Formula & Space group & Case & Functional & Remark & Site spin magnetisation (Voronoi-cell integration) [electrons] \\
\hline
diamond cubic Si & Fd-3m & interstitial Hf, charge 0, spin 1, about C3v symmetry, nucleus: Si with 4 Si at 2.33 to 2.35 Å, 4.54 Å from the atom with the most spin, mean of 6 alike & PBEsol on HSE06 geometries & the ground state is unsure; sensitive to the k-mesh & 0.011 \\